{"formula": "La2CrMoO8", "sg": "C2", "xc": "HSE06", "remark": "doubtful: the cell and its end members may not have kept one structure", "mixing energy relative to LaMoO4 and LaCrO4 in the C2/c structure [meV/atom]": -77.31}